Calculated properties

At the r2SCAN meta-GGA level, lead substituting for indium (Pb_In) (site 1 of 2) in Au12CuIn3 [#123] (1 in 6) shows a substitution energy of 0.92 eV. According to DFT-LDA, the (010) surface of InAu2SnBi [C2/m] (4.4 Å film) (remark: doubtful) has a density of states within about 0.2 eV of the Fermi level of 0.406 states/eV per atom. At the DFT-LDA level, CsRbHg3Sn2S8 [#1] (remark: doubtful: it includes the strain energy of another functional's geometry) shows an energy of formation of -0.61 eV per atom. At the vdW-DF-cx level, Hf2RuAl3 [#194] shows a density of states within about 0.4 eV of the Fermi level of 0.759 states/eV per atom. At the DFT (PBEsol) level, silicon substituting for gallium (Si_Ga) (next to 4 As) in In2GaAs2Sb [#25] (1 in 4) (remark: doubtful) shows a substitution energy of 1.03 eV. According to DFT (PBEsol), a neutral Sn vacancy in Ba3SnS4 [Pmm2] (32-atom cell) has a calculated widest gap near the Fermi level of 1.311 eV and a calculated gap between filled and empty levels of 1.311 eV. According to PBEsol+SOC, platinum substituting for lithium (Pt_Li) (10-fold site) in Li4OBr2 [#139] (1 in 36) (remark: doubtful) has a net spin moment of the cell of 0.146 μB, a largest spin moment on one atom of 0.080 μB and a largest orbital moment on one atom, in size of 0.047 μB. According to BEEF-vdW, the (001) surface of EuH2 [Pnma] (13.8 Å film) has a largest spin moment on one atom of 6.652 μB.